First-principles data

## ScYAl2O6 (space group R3)
HSE06 results
calculated minimum direct band gap: 6.710 eV

## SnGeSi2O8 (space group Cmmm), +1.6% biaxial strain in the (001) plane
HSE03 results
calculated band gap: 3.5 eV